Calculated properties

DFT (PBE) gives SnGe3F8 (space group C2, #5) (remark: doubtful: it includes the strain energy of another functional's geometry) a SnF2–GeF2 mixing energy (P41212 endmembers as reference) of -3.113 meV/atom.